Computed values

crystal, space group, method, remark, result
half-Heusler IrNbGe, -, r2SCAN, -, harmonic mean of the directional hole effective masses 0.650 m_0; G_Hill 84.65 GPa; modulus of elasticity (Hill average) 223.5 GPa; elastic constant C11 291.6 GPa; elastic constant C12 164.9 GPa
SnCaSe₂, P4/mmm, HLE16, -, harmonic mean of the directional hole effective masses 0.089 m_0
AlInRb₂S₄, P2/m, LDA, -, harmonic mean of the directional hole effective masses 0.722 m_0
In₂Se₅, I4/m, PBEsol+D3(BJ), doubtful, harmonic mean of the directional hole effective masses 0.686 m_0
LaAcK₂O₄, P2/m, SOGGA, -, harmonic mean of the directional hole effective masses 1.237 m_0
GaIn₃Se₃S, R3m, r2SCAN+D3(BJ), -, harmonic mean of the directional hole effective masses 0.270 m_0
HgGa2Se2, R-3m, LDA, doubtful: it relaxed to a cell whose proportions differ from the given one's by over 8%, harmonic mean of the directional hole effective masses 0.159 m_0
Pb2Cd2S3Te, R3m, vdW-DF3-opt2, -, harmonic mean of the directional hole effective masses 0.885 m_0
CaSrNBr, P6₃mc, PBEsol, doubtful, harmonic mean of the directional hole effective masses 2.687 m_0
GaAlLa₂O₆, R-3, HSE06, doubtful, harmonic mean of the directional hole effective masses 1.562 m_0
Pb₂MgS₃, Immm, HSE06, doubtful, harmonic mean of the directional hole effective masses 0.390 m_0
Li2TeBr6, R-3, r2SCAN+rVV10, -, harmonic mean of the directional hole effective masses 1.960 m_0
BaSrCa2O8, C2/m, LDA, doubtful, harmonic mean of the directional hole effective masses 2.024 m_0
AuCa₂O₂Br, R-3m, v2-sregTM, doubtful, harmonic mean of the directional hole effective masses 7.160 m_0
caesium azide (CsN₃), R-3m, PBEsol, doubtful: two programs disagree under PBEsol, harmonic mean of the directional hole effective masses 2.167 m_0; ν_VRH 0.415
W4Se3STe4, Pm, optB88-vdW, -, harmonic mean of the directional hole effective masses 0.874 m_0; formation energy referenced to the R3m phases of WSTe and WSeTe -0.126 meV atom⁻¹
MgRbCsSe₂, I-4m2, PBEsol, doubtful, harmonic mean of the directional hole effective masses 3.096 m_0
MgSrBa₂S₄, Cmmm, r2SCAN, doubtful, harmonic mean of the directional hole effective masses 0.667 m_0
Bi4S4Br2ICl, Fmm2, r2SCAN+D3(BJ), -, harmonic mean of the directional hole effective masses 0.572 m_0; highest Γ-point phonon frequency of the simulation cell 284.1 cm^-1
CdMg₄Te₅, I-4m2, PBEsol, -, harmonic mean of the directional hole effective masses 0.374 m_0; G_Hill 12.11 GPa; modulus of elasticity (Hill average) 32.80 GPa; elastic constant C11 57.55 GPa; elastic constant C12 22.99 GPa
Sr3GeO, Imma, mTASK, -, harmonic mean of the directional hole effective masses 0.220 m_0
ZnNiBaBr₆, P312, PBEsol, doubtful, harmonic mean of the directional hole effective masses 2.086 m_0
SrRaSeTe, R3m, PBEsol, -, harmonic mean of the directional hole effective masses 0.410 m_0
lithium gallium disulfide (LiGaS₂), I-42d, PBEsol, -, harmonic mean of the directional hole effective masses 0.582 m_0; G_Hill 21.60 GPa; modulus of elasticity (Hill average) 56.19 GPa; elastic constant C11 66.18 GPa; elastic constant C12 30.61 GPa